Simulation summary

RaSrPdO2F2 (space group I4mm) was studied in DFT (r2SCAN), where its nearest-neighbour bond length d(Pd–O) equals 2.06 Å, its nearest-neighbour bond length d(Sr–F) equals 2.51 Å and its nearest-neighbour bond length d(Ra–F) equals 2.69 Å.
F5 Ga1 Hf1 (space group C2/c, no. 15) was studied in DFT (r2SCAN), where its nearest-neighbour bond length d(Hf–F) equals 1.96 Å and its nearest-neighbour bond length d(Ga–F) equals 2.26 Å.
Ag2 Cu1 Mg5 (space group Pbam, no. 55) was studied in DFT (r2SCAN), where its nearest-neighbour bond length d(Mg–Cu) equals 2.67 Å and its nearest-neighbour bond length d(Mg–Ag) equals 2.83 Å.
Ag1 La2 Mg1 (space group P4/mmm, no. 123) was studied in DFT (r2SCAN), where its nearest-neighbour bond length d(La–Ag) equals 3.37 Å and its nearest-neighbour bond length d(La–Mg) equals 3.37 Å.